Computed values

r²SCAN on r²SCAN+rVV10 geometries predicts that a Ti atom (in Cl2HOTi; bonded to O and 2 Cl, and to 2 O of the surface) of the adsorbed product of the step O-TiCl3* + H2O → O-TiCl2(OH)* + HCl (earlier: TiCl4 binds at O-H and loses Cl as HCl) on hydroxylated anatase TiO2(001), with 4.7 terminal OH per nm² (coverage 0.78 per nm²) (remark: the real surface's full reconstruction is left out; the product may have lower forms) has a Ti Bader charge (ground state) of 2.18 e.
r²SCAN on r²SCAN+rVV10 geometries gives a surface Ti atom (bonded to 8 Si, and to F of the adsorbate; 0.1 Å above the adsorbate-free surface's top heavy atom; one of 4 alike) beside reacted MoF6 (split into F4Mo (on Si and Ti) and 2 × F (on Ti)) on clean C54-TiSi2(001) slab (areal coverage of 0.64 per square nanometer) (remark: the thin slab distorts; the surface is metastable, as it has a lower form; other products may be lower) a Ti Bader charge (ground state) of 1.42 e and a Bader atomic charge q(Ti) in the core-hole final state, hole charge counted of 1.02 e.